Calculated properties

At the PET-OMAD-S+D3(BJ) (machine-learned potential) level, In7N2PAs4 in Imm2 shows a bulk modulus of 77 GPa.
According to PET-MAD-S 1.6 (machine-learned potential), SnNa2Te3 in Cmc2_1 has a bulk modulus of 16 GPa.
At the PET-OMat-S (machine-learned potential) level, ordered PtGe0.5Si0.5 in P4/nmm shows a bulk modulus of 153 GPa.
At the EAM (force field) level, PdCu4Ni2 in P-1 shows a bulk modulus of 124 GPa.
At the PBEsol level, NaYBaTe3 in Cmcm shows a bulk modulus of 34 GPa.
According to r²SCAN, PbGeSi4N8 in I-4 has a bulk modulus of 226 GPa.
At the PBEsol level, Cu shows a bulk modulus of 164 GPa. Measurements on it find a bulk modulus of 131 GPa (approximate).
At the MACE-MPA-0 (machine-learned potential) level, AuV8 in I4/mmm shows a bulk modulus of 168 GPa.
At the MACE-MPA-0 (machine-learned potential) level, ordered Ta1.5Nb0.5SnSe6 in P1 (remark: doubtful: it relaxed to a cell whose proportions differ from the given one's by over 8%) shows a bulk modulus of 11 GPa.
At the r²SCAN level, Ta2W2C3 in C2/m shows a bulk modulus of 321 GPa.
At the MACE-MPA-0 (machine-learned potential) level, Pt2Ta3 in I4/mmm shows a bulk modulus of 198 GPa.
At the MACE-MPA-0 (machine-learned potential) level, MnCr3Pt12 in Im-3m shows a bulk modulus of 246 GPa.
At the PBEsol level, Al5Co4Mo in P4/mmm shows a bulk modulus of 192 GPa.
According to GFN1-xTB (tight binding), WC-type ZrSe in P-6m2 has a bulk modulus of 50 GPa.
At the optB88-vdW level, PdTe in F-43m shows a bulk modulus of 65 GPa.
At the MACE-MPA-0+D3(BJ) (machine-learned potential) level, HfSc2SrO6 in R-3 shows a bulk modulus of 130 GPa.
According to PBEsol, La6InGa2 in P-62m has a bulk modulus of 47 GPa.
At the SevenNet-l3i5 (machine-learned potential) level, Cu4RhMo in F-43m shows a bulk modulus of 196 GPa.
According to PET-OMat-S (machine-learned potential), AlBiSe in Pnma has a bulk modulus of 18 GPa.
At the PBEsol level, MgPt2Al in P4/mmm shows a bulk modulus of 160 GPa.
At the MACE-MPA-0 (machine-learned potential) level, MgAlInHfO6 in R3 shows a bulk modulus of 168 GPa.
At the PBEsol level, NbPbF6 in Fm-3m shows a bulk modulus of 52 GPa.
According to r²SCAN, La4Sn3 in R-3 has a bulk modulus of 29 GPa.
According to PBEsol, Ga2Co2Ca in I4/mmm (on the lattice of CaCo2Si2) has a bulk modulus of 145 GPa.
According to r²SCAN, Ag5ZrLu4 in P4/mmm (on the lattice of Sc4ZrAg5) has a bulk modulus of 124 GPa.
At the SevenNet-0 (machine-learned potential) level, PbGeO4 in Cmmm shows a bulk modulus of 142 GPa.
At the Stillinger-Weber (force field) level, Hg2Zn5S4Se3 in R3m shows a bulk modulus of 75 GPa.
At the PET-MAD-S 1.6 (machine-learned potential) level, kesterite-type ZnCu2SiS4 (on the lattice of Cu2ZnGeS4) shows a bulk modulus of 68 GPa.
At the BEEF-vdW level, WZrCaO6 in P312 shows a bulk modulus of 97 GPa.
According to HSEsol, PtRhMnMg in F-43m has a bulk modulus of 159 GPa.
According to rVV10, ReNb2S6 in Cm has a bulk modulus of 55 GPa.
According to r²SCAN, TaPbNO2 in P4/mmm (on the lattice of BaTaNO2) has a bulk modulus of 185 GPa.